Calculated properties

hexagonal AlTi2C in P6_3/mmc, Cd diffusion by exchange with a vacancy, on Al's site, paired with a vacancy of Al
functional: optB86b-vdW on r²SCAN geometries
remark: the same calculation in r2SCAN missed its lab check
activation energy for diffusion with a frozen-in vacancy concentration: 0.68 eV

HfSiO4 in I41/amd, Al on Si's site next to interstitial H, charge +1, spin 1/2, about C1 symmetry, nucleus: Al with 4 O at 1.68 to 1.81 Å, part of the defect, 1.81 Å from the atom with the most spin
functional: PBEsol on HSE06 geometries
remark: the isotropic part lacks core polarization
isotropic hyperfine parameter a for ²⁷Al: -15.1 MHz
²⁷Al anisotropic hyperfine constant b (A∥ = a + 2b): 0.85 MHz

amorphous As2Se3 network, reaction As-Se + H2 → As-H + H-Se of one molecule with one As-Se bond, at one 2.67 Å bond picked for a low transition state, with the attacked As bonded to 3 Se, and the leaving Se to 2 As at an angle of 108° to the bond, with the molecule beside it, before it reacts
functional: r²SCAN+rVV10
remark: a learned potential made the glass
partial charge of the attacked arsenic from Bader analysis: 0.57 e
Bader effective charge of the departing Se atom: -0.43 e
net atomic charge of the molecule's attacking H from Bader analysis: -0.06 e
Bader charge of the transferred hydrogen: 0.02 e

pristine Ni(111), ordered monolayer of the phosphonic acid C6H7O3P (R-PO(OH)2 → RPO3* + H2, R = phenyl), 3.21 molecules per nm², 1 per cell
functional: rev-vdW-DF2
remark: this kind of calculation missed its lab check
monolayer thickness (top atom of the uncoated surface to top atom of the molecules, excluding H): 6.8 Å

Ge dangling bond (back-bonds to two Ge and one Si) near the interface of SiO2 on strain-relaxed Si0.25Ge0.75(001), 0.5 Å into the Si0.25Ge0.75 from interface 2, total charge 0, reaction: Ge• + H2O → Ge-OH + H
functional: HSE06
remark: one path at one site in one model; the released atom ends up bonded, not free; an end point may not be fully relaxed; the path dips below its end; not checked against measurements
reaction energy (negative = exothermic): 1.66 eV

Ru in P63/mmc, randomly placed Ge atoms on Ru sites, 12.0 per 100 lattice sites
functional: PBEsol
N(E_F): 0.85 states/(eV atom)

S monomer on Zr(0001)
functional: PBEsol
nearest-neighbor Zr distance at the lowest-energy site: 2.49 Å
adatom height at the lowest-energy site, relative to the outermost atom of the clean surface: 1.53 Å
absolute value of the Hirshfeld-projected spin moment on the adatom, most stable site: 0.00 μ_B
relative energy of the hcp site with respect to the fcc site: 0.049 eV

decomposition of AlH(CH3)2* to AlH(CH3)* + CH3* on Al-terminated RuAl(100) with an overlayer of 14.9 Al atoms nm⁻², 1.07 nm² cell
functional: rev-vdW-DF2
remark: the barrier may be too high, as the path starts above the reactants' lowest state; the layer is metastable; further bonds break past the saddle
r(Al···C) of the scissile bond in the transition structure: 2.71 Å
magnitude of the TS imaginary frequency with the slab atoms held fixed: 93 1/cm
net adsorbate charge at the transition state from Bader analysis: -1.17 e
ZPVE correction to the forward barrier height: -0.01 eV

hydroxylated β-Ga2O3(010), with 5.8 terminal OH and 5.8 bridging OH per nm², O atom (in C2H6GaO; bonded to H and Ga, and to Ga of the surface; accepting an H bond from O) of the adsorbed product of the step O-GaEt2* + H2O → O-GaEt(OH)* + C2H6 (earlier: GaEt3 binds at O-H and loses Et as C2H6), coverage 0.73 per nm²
functional: PBEsol ΔSCF on r²SCAN+rVV10 geometries
remark: its lab check passed, but had no case like this; the product may have lower forms
binding energy E_b of the oxygen 1s level with respect to the vacuum level of the surface without adsorbates (calibrated to one measured line): 537.21 eV
O 1s CLS relative to the substrate component: 1.44 eV

alpha-germanium selenide, Pb_Ge defect
functional: r²SCAN+rVV10
Pb–Se nearest-neighbour bond length for charge 0: 2.84 Å
off-center displacement of Pb (charge state 0): 0.31 Å

(-111)-oriented monoclinic ZrO2 after surface hydroxylation (4.5 × 10¹⁴ OH/cm² in bridging sites), O atom (bonded to Mo; accepting an H bond from O) of intact adsorbed MoOCl4, coverage 0.75 per nm²
functional: PBEsol ΔSCF on r²SCAN+rVV10 geometries
remark: not checked against measurements; a bond of the surface opens
O 1s binding energy shift relative to O bonded to Mo in gas-phase MoOCl4: -2.87 eV

ferroelectric orthorhombic hafnium oxide, V_O–Mg_Hf, charge +1, spin 1/2, on the O site with 3 Hf at a mean 2.10 Å, about C1 symmetry, nucleus: Hf with 7 O at 2.09 to 2.21 Å, 2.14 Å from the atom with the most spin
functional: HSE06
remark: this charge is never the stable one; the electron may be partly the host's own; the isotropic part lacks core polarization
hafnium-177 hyperfine interaction tensor eigenvalue closest to zero: -19.9 MHz
¹⁷⁷Hf HFC principal value A_ii (second largest in magnitude): -20.2 MHz
largest-magnitude principal value of the ¹⁷⁷Hf hyperfine tensor: -22.5 MHz

alpha-Al2O3 in R-3c, C on O's site next to Mg on Al's site, charge 0, spin 1/2, about C1 symmetry, nucleus: Al with 5 O at 1.87 to 1.98 Å and 1 C at 1.94 Å, 1.94 Å from the atom with the most spin
functional: PBEsol on HSE06 geometries
quadrupole coupling constant C_Q(²⁷Al): -12.0 MHz
spin-up minus spin-down electron count in the atom's Voronoi cell: 0.002 electrons

bismuth at the Mo(110)//bcc Ta(110) coincidence interphase boundary, substituting on the most compressed Mo site, one solute atom per 0.63 nm², matched at 9:8 surface cells, rotated by 19.5°, Ta strained by 1.1% and 1.1%
functional: r2SCAN
remark: not checked against measurements; an idealized interface, with no sites tried inside the Ta; an atom of the conductor has entered the other material
segregation energy from substitutional solution in bulk molybdenum (negative when the solute is bound): 0.02 eV

reaction IrCl(CO)3* + B* → Ir(CO)3* + BCl* on Ir(111) precovered with 21.3 B per nm², 1.03 nm² cell
functional: r²SCAN+rVV10//rev-vdW-DF2
remark: the same calculation in rev-vdW-DF2 missed its lab check on clean surfaces' barriers; the surface itself rearranges; an adsorbed state may be short-lived; the search may have missed a lower arrangement of the layer
activation barrier from reactants adsorbed at infinite separation: 1.15 eV

amorphous SiO2 with 4.1 OH per nm², band of the C-C stretch of CH bonded to two C and Ru (the lower in wavenumber of 2 such; one mode per cell) at the reacting site before the step O-H* + O-Ru(C5H5)* → (O)2Ru* + CpH (earlier: RuCp2 binds at O-H and loses Cp as CpH), 1.5 nm² cell
functional: r²SCAN+rVV10
remark: such values missed their lab check in r2SCAN+rVV10; one small patch, and a learned potential made the glass
harmonic vibrational frequency: 1120 1/cm
harmonic freq. (deuterated, H → D): 1062 1/cm

reaction Al(CH3)2Cl* → Al(CH3)2* + Cl* on Al-terminated γ-TiAl(110) precovered with 4.4 N(CH3)2 per nm², 1.37 nm² cell
functional: harmonic transition-state theory on optB88-vdW//rev-vdW-DF2
remark: the same calculation in rev-vdW-DF2 missed its lab check on clean surfaces' barriers; the saddle has no imaginary mode on a rigid slab; the layer rearranges into a higher form than its reference, and a lower one may exist; may be too fast, as any rise to the separated fragments isn't counted
log10(k_1/s⁻¹), forward step, T = 200 °C: 0.8
log10(k_1/s⁻¹), forward step, T = 300 °C: 2.3
log10(k_1/s⁻¹), forward step, T = 400 °C: 3.4
log₁₀ of the reaction probability per gas-surface collision at 300 °C, without blocking by the layer: -9.2

SiBr3I_ads → SiBr2I_ads + Br_ads on silicon-terminated Mo5Si3(110)
functional: optB88-vdW//rev-vdW-DF2
remark: not checked against measurements
reaction energy with each species adsorbed separately: -1.82 eV

tetragonal TaTiN2 in I4_1/amd, Ge hopping between interstitial positions, an ordered alloy
functional: r2SCAN
remark: not checked against measurements
migration barrier in all three dimensions: 2.22 eV
dissolution energy of Ge at the rate-limiting saddle point (reference: bulk germanium): 11.19 eV
energy cost of the true interstitial over the most stable form, where it replaces a host atom on its site: 1.08 eV
E_m for the direct interstitial mechanism, solute never residing on a host site: 1.44 eV

Mg on Ti's site in amorphous Ti35Al15N50, mean over sites
functional: r2SCAN
remark: a learned potential made the glass
q_Bader(Mg): 1.70 e
V_Bader(Mg): 5.0 Å3
m_Mg: 0 μ_B
distance from Mg to its nearest neighbor: 2.05 Å

rearranged bare-surface C54-TiSi2(001) with 7.7 Cl atoms per nm² adsorbed, removal of one surface atom as SiCl4(g), 1.57 nm² cell
functional: RPBE//r²SCAN+rVV10
remark: not checked against measurements; a rebuilt layer, which a real surface needn't reach; an upper bound
lowest removal energy found among the sites, with any ligands supplied by the surface: 0.54 eV

a-In–Ga–Zn–O with cation ratio In:Ga:Zn = 2:3:1, O atom (bonded to 2 In and 2 Ga; to 2 In and 1 Ga without the defect; 2.81 Å from the defect) at an O vacancy with one H 2.5 Å away (charge -1; as H on metal; the missing O was bonded to 2 Ga and 1 Zn; the metals nearest to the vacant site are Ga at 1.4 Å, Zn at 1.6 Å, Ga at 2.9 Å, Ga at 3.4 Å and Zn at 3.4 Å)
functional: LAK on r²SCAN geometries
remark: such values missed their lab check; a learned potential made the glass; metals trap two of the electrons, and in HSE06 such forms are almost never as stable as charge +1
C_Q(¹⁷O): -2.31 MHz

cubic calcium fluoride in Fm-3m, Hf_i defect, in the lowest form on its migration path
functional: r2SCAN
remark: a rival form or path lies close; not checked against measurements
charge-state +2 relaxation volume, Fermi level pinned to the valence band edge: 22.9 Å3
relaxation volume at charge +2, Fermi level at the bottom of the conduction band: 44.4 Å3

amorphous Ga-Zn-O with Ga:Zn = 2:1, O atom (bonded to 2 Ga and 1 Zn; 3.64 Å from the defect) at an O vacancy holding one H (charge +1; as H on metal; the missing O was bonded to 2 Ga and 1 Zn; nearest metals Ga at 1.7 Å, Zn at 2.0 Å, Ga at 2.5 Å, Zn at 2.9 Å and Ga at 3.1 Å)
functional: r2SCAN
remark: not checked against measurements; a learned potential made the glass; includes a lasting rearrangement of the glass; without the cell's charged background, about 0.2 eV higher per unit of positive charge; with the core hole its sign may differ
initial-state contribution to the O 1s binding energy shift from the average over O atoms in the defect-free film: 0.22 eV
initial-state O 1s core-level binding energy shift relative to the same atom in the defect-free structure: -0.29 eV

borophosphosilicate glass with three B and two P to 14 Si (modelled as Si28B6P4O75), reaction P-O + CH3OH → P-OCH3 + H-O of one molecule with one P-O bond, at one 1.57 Å bond picked for a low product, with the attacked P bonded to 4 O, and the leaving O to 1 P and 1 Si at an angle of 151° to the bond
functional: rev-vdW-DF2 on r²SCAN+rVV10 geometries
remark: not checked against measurements; the glass is a bond-switching model
initial-state energy (molecule next to the bond) referenced to the free gas and the bare glass: -0.52 eV

bare (100)-oriented MgO surface, one impact of a neutral 25 eV Ar atom, incident along the normal, aimed at a point 0.1 Å from the middle of the widest gap between the top atoms, on a line that passes 1.40 Å from O at the top and 1.45 Å from Mg at the top, slab at 0 K, depths below the host's highest atom, negative above it
functional: r²SCAN molecular dynamics
remark: the total energy wasn't well conserved; one trajectory, not a mean
change in potential energy ΔU at t = 217.7 fs: 6.85 eV

wurtzite Al0.75Sc0.25N with Zr on 6.25% of the cation sites and compensating vacancies on 2.08% of the cation sites, (0001) film at 0% biaxial strain, one quasi-random Al32Sc12Zr3N48 cell, uniform polarization reversal through the layered hexagonal structure
functional: r²SCAN+rVV10
volume per cation site at the transition state: 20.93 Å3
transition-state c/a ratio: 1.375
theoretical energy band gap (at the transition state): 1.92 eV

wurtzite gallium nitride, Mn_Ga–Li_Ga, charge 0, spin 1, about Cs symmetry, nucleus: Ga with 4 N at 1.93 to 2.02 Å, 3.19 Å from the atom with the most spin
functional: HSE06
⁶⁹Ga quadrupole coupling constant: 20.9 MHz
asymmetry of the EFG tensor: 0.02
spin-up minus spin-down electron count in the atom's Voronoi cell: 0.006 electrons
s-projected spin magnetization within the atom's PAW sphere: 0.003 electrons
p contribution to the site's PAW-sphere spin magnetisation: 0.004 electrons
d-orbital spin population in the atom's PAW sphere: -0.001 electrons

rearranged form of amorphous InGaZnO4 with OH, then modified (OH replaced by Br: 1.7 per nm²), recoil ejection of Br from the surface, kick along the outward normal to the Br atom, which has 1 Br-Ga bond to the surface and lies 0.85 Å below the highest atom, 1.16 nm² cell at 0 K
functional: PBEsol on r²SCAN geometries
remark: not checked against measurements; a learned potential made the glass
energy cost of removing a neutral bromine atom with all atomic positions fixed: 3.97 eV

excess helium atom in a-WSi2, in one cell, at the highest saddle of the easiest endless path, with nearby atoms W 2.05, Si 2.21, Si 2.36 Å away
functional: r2SCAN
remark: a learned potential made the glass
q_Bader(He): -0.12 e
estimated partial volume per He atom: 6.8 Å3
largest shift in a host atom's position (one silicon atom): 1.31 Å

gaseous GaCl3(OH2), name: aquatrichlorogallium
functional: binary-encounter-Bethe (BEB) theory on G0W0 levels//ωB97X-D3(BJ)
remark: not checked against measurements
electron-impact ionization rate constant (Maxwellian EEDF, T_e = 2 eV): 2.6e-16 m³/s
electron-impact ionization rate constant (Maxwellian EEDF, T_e = 3 eV): 2.6e-15 m³/s
electron-impact ionization rate constant (Maxwellian EEDF, T_e = 5 eV): 1.9e-14 m³/s
electron-impact ionization rate constant (Maxwellian EEDF, T_e = 10 eV): 1e-13 m³/s

InSb (F-43m) with Sn on 3.12% of the In sites (4.5×10²⁰ cm⁻³), periodic array of neutral dopants, at the undoped r2SCAN+rVV10 lattice, no spin-orbit coupling
functional: HSE06 on r²SCAN geometries
remark: not checked against measurements
Ω_cell × rms electron–dopant matrix element M_kk′ for k and k′ 0.83 Å⁻¹ apart at 0.74 eV from the band edge: 200 eV Å³